Computed values

Au₁₂Mn₃Sc [P4/mmm, no. 123] was studied in rMS-RPBEl (remark: not the ground state), where its DOS within ~0.4 eV of E_F equals 0.465 states/eV per atom, its spin polarization around the Fermi energy equals -26.20 % and its maximum atom-resolved spin moment equals 4.277 μB.
CuGeU [P-6m2, no. 187] was studied in GGA-PBEsol, where its DOS within ~0.2 eV of E_F equals 2.543 states/eV per atom, its mean Fermi velocity ⟨v_F⟩ equals 0.873 10⁵ m/s, its spin polarization around the Fermi energy equals 70.60 % and its maximum atom-resolved spin moment equals 2.121 μB.